Simulation summary

## clean anatase TiO2(101) surface, surface Ti atom (bonded to 5 O, and to N of the adsorbate; 0.7 Å below the adsorbate-free surface's top heavy atom) beside intact adsorbed pyridine, 0.86 nm⁻² coverage
r²SCAN on r²SCAN+rVV10 geometries results
Bader atomic charge q(Ti) in the electronic ground state: 2.30 e
q_Bader(Ti) with the core hole (hole charge included): 2.09 e